Calculated properties

When an O atom (bonded to 3 Al at 1.76 to 1.91 Å; 2.7 Å from the defect's centre; 4.2 Å into the amorphous Al2O3 from the interface) at an O vacancy with added F (charge +1; 1.8 Å into the amorphous Al2O3 from the interface) in a stack of amorphous Al2O3 on amorphous In3GaZn2O8 is calculated with PBEsol ΔSCF on HSE06 geometries (remark: atoms' shifts narrowly missed their lab check; one small model of the interface; includes a wider rearrangement of the stack), the O 1s chemical shift relative to the same atom in the absence of the defect is 0.69 eV, the O 1s initial-state shift referenced to the same atom without the defect is 0.65 eV and the final-state contribution to the O 1s core-level shift relative to the same atom without the defect is 0.04 eV.

We ran PBEsol ΔSCF on HSE06 geometries on an O atom (bonded to 2 Si at 1.61 Å with an angle of 158°; 2.6 Å from the defect's centre; 2.7 Å into the amorphous SiO2 from the interface) at interstitial H (charge -1; 3.1 Å into the amorphous SiO2 from the interface) in a stack of monoclinic HfO2(001) on amorphous SiO2 (remark: atoms' shifts narrowly missed their lab check; one small model of the interface) and found that its O 1s chemical shift relative to the same atom in the absence of the defect is -0.23 eV, its O 1s initial-state shift referenced to the same atom without the defect is -0.21 eV and its final-state contribution to the O 1s core-level shift relative to the same atom without the defect is -0.02 eV.

We ran PBEsol ΔSCF on r2SCAN+rVV10 geometries on an O atom (in C5HCuF6O2; bonded to C and Cu; one of 2 alike) of the adsorbed product of the step O-H* + Cu(hfac)2 → O-Cu(hfac)* + Hhfac on α-cristobalite SiO2(101) with 4.9 single silanols per nm² (coverage 0.61 per nm²) (remark: not checked against measurements; the product may have lower forms) and found that its O 1s binding energy shift relative to O bonded to 2 H in gas-phase H2O is -1.23 eV.

We ran PBEsol ΔSCF on r2SCAN geometries on F_O–V_O in bixbyite scandium oxide (charge +1, atom: O with 4 Sc at 2.10 to 2.18 Å and 1 F at 2.71 Å, 2.6 Å from the defect) (remark: such values missed their lab check) and found that its ΔBE(O 1s) vs. defect-free bulk is 0.35 eV.